{"compound": "ScHf2B6", "space_group": "P-31m, no. 162", "system": "neutral Sc-on-Hf antisite defect (ScHf), cell size N_atoms = 27", "method": "r²SCAN", "mean outward shift of the defect site's first shell of neighbours [Å]": 0.001, "largest shift of a host atom [Å]": 0.008}
{"compound": "Sc5Ag4In", "space_group": "P4/mmm, no. 123", "system": "neutral Sc vacancy defect (VSc) (site 3 of 3), cell size N_atoms = 40", "method": "r²SCAN", "remark": "doubtful: the result may have an error that comes from the set-up or the analysis", "mean outward shift of the defect site's first shell of neighbours [Å]": -0.054}
{"compound": "LaHfNbN3", "space_group": "P21/m", "system": "neutral La vacancy, 24-atom cell", "method": "r²SCAN", "mean outward shift of the defect site's first shell of neighbours [Å]": 0.083, "largest shift of a host atom [Å]": 0.154}
{"compound": "Mg3Sc6O", "space_group": "R-3m, no. 166", "system": "neutral Mg-on-Sc antisite defect (MgSc) (site 1 of 2), cell size N_atoms = 40", "method": "r²SCAN", "mean outward shift of the defect site's first shell of neighbours [Å]": 0.036, "largest shift of a host atom [Å]": 0.078}
{"compound": "MnAu2Al", "space_group": "P4/mmm, no. 123", "system": "neutral Mn-on-Al antisite defect (MnAl), cell size N_atoms = 32", "method": "r²SCAN", "remark": "not the ground state", "mean outward shift of the defect site's first shell of neighbours [Å]": 0.028, "largest shift of a host atom [Å]": 0.094}
{"compound": "Rb3OI", "space_group": "P6_3/mmc, no. 194", "system": "neutral I vacancy defect (VI), cell size N_atoms = 30", "method": "r²SCAN", "mean outward shift of the defect site's first shell of neighbours [Å]": 0.009, "largest shift of a host atom [Å]": 0.024}
{"compound": "RuCu5", "space_group": "C2/m, no. 12", "system": "neutral Ru vacancy defect (VRu), cell size N_atoms = 30", "method": "r²SCAN", "mean outward shift of the defect site's first shell of neighbours [Å]": -0.041, "largest shift of a host atom [Å]": 0.077}
{"compound": "TiMoCN", "space_group": "P-3m1, no. 164", "system": "neutral Ti vacancy defect (VTi) (next to 6 N), cell size N_atoms = 32", "method": "r²SCAN", "mean outward shift of the defect site's first shell of neighbours [Å]": 0.065, "largest shift of a host atom [Å]": 0.111}